First-principles data

ordered In1.5Ga0.5O3 in R3, No. 146
functional: PBEsol
computed smallest direct gap: 1.487 eV

PbPdO2 in Imma, No. 74, +1.5% [001] uniaxial strain, lateral dimensions fixed
functional: PBE
mean distance to the nearest neighbour: 2.146 Å
shortest distance from O to its first shell of neighbours: 2.067 Å
longest distance from O to its first shell of neighbours: 2.067 Å

ordered Mg0.5Zn0.5Cl2, ultrathin sheet
functional: PW91
computed smallest direct gap: 4.540 eV

WC-type CrC in P-6m2, No. 187
functional: r²SCAN
density of states within about 0.2 eV of the Fermi level: 0.289 states/eV per atom
mean Fermi velocity: 3.857 10⁵ m/s